Computed values

r2SCAN+rVV10 gives one Ar atom on free-standing graphene with a Stone-Thrower-Wales defect (at the penetration transition state) (remark: bonds of the sheet break open) a harmonic frequency of the adsorbate's highest mode (frozen substrate) of 516 cm^-1, a harmonic wavenumber ν̃ of the 2nd highest guest mode (rigid membrane) of 346 cm^-1 and an imaginary frequency ν_i of the reaction-coordinate mode (fixed membrane) of 199 cm^-1.